Calculated properties

Crystal, System, Functional, Remark, "log₁₀(k_0/s⁻¹) at 900 °C, with the zero-point term absorbed into the prefactor k_0"
"a-SiOₓ (x = 1.5, Si44O66 model)", "reaction Si-O + H2 → Si-H + H-O of one molecule with one Si-O bond, at one 1.65 Å bond picked for a low product, with the attacked Si bonded to 2 O and 2 Si, and the leaving O to 2 Si at an angle of 153° to the bond", transition-state theory on r²SCAN+rVV10, not checked against measurements; the glass is a bond-switching model; no tunnelling or back reaction, 11.7